Simulation summary

1. 3C-SiC (space group F-43m), S on C's site, charge +2: r2SCAN on-site IFC of S (isotropic) 19.9 eV/Å²
2. Al-segregated Cu(111)/Ru(0001) coincidence interface, substituting on the most open Cu site, one solute atom per 0.72 nm², matched at 13:12 surface cells, rotated by 16.1°, Ru strained by -2.7% and -2.7%: r2SCAN (remark: not checked against measurements; an idealized interface, with no sites tried inside the Ru) E_seg relative to a substitutional site in bulk Cu (negative if bound) -0.23 eV